trigonal Sr<sub>2</sub>MgSe<sub>3</sub> (space group P-3m1)
functional: PBEsol
mean atomic volume: 26 Å^3/atom

tetragonal CuGa<sub>2</sub>S<sub>4</sub> (space group I-4)
functional: r2SCAN
mean atomic volume: 20 Å^3/atom

hexagonal Sn<sub>2</sub>S (space group P6<sub>3</sub>/mmc)
functional: PET-OMAD-S (machine-learned potential)
mean atomic volume: 24 Å^3/atom

AgC2N3 (space group Pnma), -2% uniaxial strain along [001]
functional: GW (G₀W₀@PBE)
theoretical band-gap energy: 5.5 eV

L12 Pd<sub>3</sub>Ag, -2.25% biaxial strain in the (001) plane
functional: HSE06
lowest optical-branch frequency at the BZ center (negative for an imaginary mode): 133.1 cm⁻¹

tetragonal Ba<sub>2</sub>Mg (space group I4/mmm)
functional: vdW-DF2
mean atomic volume: 51 Å^3/atom

TaAs (space group I41md)
functional: PBEsol
lowest optical-branch frequency at the BZ center (negative for an imaginary mode): 125.3 cm⁻¹

rhombohedral Rb<sub>2</sub>KAu<sub>3</sub>Bi<sub>2</sub> (space group R-3m)
functional: r2SCAN
remark: without LO-TO splitting
highest optical phonon frequency at Γ: 156 cm⁻¹

Ir6Al2B (space group Fm-3m)
functional: rev-vdW-DF2
remark: doubtful: it includes the strain energy of another functional's geometry
E<sub>form</sub>: -0.4 eV per atom

trigonal Be<sub>3</sub>CdZn<sub>2</sub>Te<sub>6</sub> (space group P3m1)
functional: r²SCAN+D3(BJ)-ATM
mean atomic volume: 26 Å^3/atom

V<sub>2</sub>CSn MAX phase (space group P6<sub>3</sub>/mmc)
functional: SevenNet-0 (machine-learned potential)
remark: without LO-TO splitting
highest optical phonon frequency at Γ: 525 cm⁻¹

CaMn2As2 (space group P-3m1), +1% biaxial strain in the (0001) plane
functional: MS2
remark: not the ground state; doubtful: the run may have ended in a false, metastable or unconverged electronic or spin state
density of states within about 0.2 eV of the Fermi energy: 0.988 states/eV per atom
spin polarization P close to the Fermi level: -17.50 %
largest local magnetic moment (spin contribution): 2.046 μ_B

rhombohedral Mg<sub>3</sub>ZnO<sub>4</sub> (space group R-3m), -1% uniaxial strain along [0001]
functional: r2SCAN
E<sub>strained</sub> − E<sub>unstrained</sub>: 1.032 meV atom⁻¹
uniaxial stress σ (positive in tension): -3.326 GPa

Y2Se3 (space group R-3c)
functional: r2SCAN
mean atomic volume: 29 Å^3/atom

monoclinic Ga<sub>2</sub>Al<sub>4</sub>PNAs<sub>4</sub> (space group Cm)
functional: HSE06
mean atomic volume: 20 Å^3/atom

PtMoTe4 (space group P-6m2)
functional: rVV10
density of states within about 0.2 eV of the Fermi energy: 0.489 states/eV per atom